Simulation summary

r2SCAN run on wurtzite GaN in P63mc, H_i–In_Ga center, charge +1, Cs symmetry, local vibrational mode: the 2nd highest of 6, a bend or wag of H across its bond to N finished: mode kinetic energy fraction on the defect H = 0.95, tilt of the defect H atom's oscillation direction away from the c-axis = 19 deg
r2SCAN run on m-HfO2, Sr_Hf–S_O center, charge +4, at a 3-fold site of O, C1 symmetry, local vibrational mode: the 3rd highest of 3, mainly a stretch of O-S (remark: may lie within the host's longitudinal optical band) finished: modal KE fraction (O neighbour, 1.56 Å from defect S) = 0.54, mode kinetic energy fraction on the defect S = 0.34
r2SCAN run on diamond cubic Si, N_i–As_Si center, charge 0, Cs symmetry, local vibrational mode: the 2nd highest of 3 finished: mode kinetic energy fraction on the defect N = 0.52, fraction of the mode's kinetic energy on a Si atom 1.73 Å from the defect's N atom = 0.31, fraction of the mode's kinetic energy on a Si atom 1.71 Å from the defect's N atom = 0.14, displacement angle θ relative to ⟨111⟩ (defect N) = 19 deg
r2SCAN run on sapphire (Al2O3), V_Al–C_Al center, charge -3, C3 symmetry, local vibrational mode: the 2nd highest of 2 finished: highest single-atom kinetic energy fraction of the mode among 3 O neighbors at 1.39 Å from the defect C atom = 0.26, proportion of the vibrational mode's kinetic energy carried by an O neighbour 1.39 Å away from the C of the defect (2nd greatest share of 3 such neighbours) = 0.26, mode kinetic energy fraction on O at 1.39 Å from the defect C atom (3rd highest value among 3 such neighbors) = 0.26, mode kinetic energy fraction on the defect C = 0.17
r2SCAN run on InGaZnO4 in P2/m, vacancy of O next to interstitial H, Ga and Zn ordered in rows, charge +1, Cs symmetry, local vibrational mode: the highest of 3, mainly a stretch of Ga-H finished: mode kinetic energy fraction on the defect H = 0.97
r2SCAN run on beta-Si3N4, P_Si–C_Si center, charge -3, C1 symmetry, local vibrational mode: the 5th highest of 5 found about its light atoms, in a phonon gap (remark: the defect has a further local mode, which wasn't calculated; further local modes may be missing; may lie within the host's longitudinal optical band) finished: mode kinetic energy fraction on the defect P = 0.02
r2SCAN run on 4H-SiC, N_i–C_i center, 4H polytype, charge -1, C1 symmetry, local vibrational mode: the 6th highest of 7, in a phonon gap finished: fraction of the mode's kinetic energy on a Si atom 1.71 Å from the defect's N atom = 0.18, fractional contribution of a nearby carbon atom to the kinetic energy of the mode (greater of 2 such contributions) = 0.14, mode kinetic energy fraction on the defect N = 0.12, fraction of the mode's kinetic energy on a C atom 1.45 Å from the defect's N atom = 0.11, fraction of the mode's kinetic energy on a Si atom 1.65 Å from the defect's N atom = 0.07, fraction of the mode's kinetic energy on one C atom 1.51 Å from the defect C atom = 0.05
r2SCAN run on alpha-quartz SiO2, H_i–V_Si center, charge -3, C1 symmetry, local vibrational mode: the 2nd highest of 3, a bend or wag of H across its bond to O (remark: may depend on the cell's size and k-points; may lie within the host's longitudinal optical band) finished: mode kinetic energy fraction on the defect H = 0.81, modal KE fraction (O neighbour, 1.05 Å from defect H) = 0.04, tilt of the defect H atom's oscillation direction away from the c-axis = 21 deg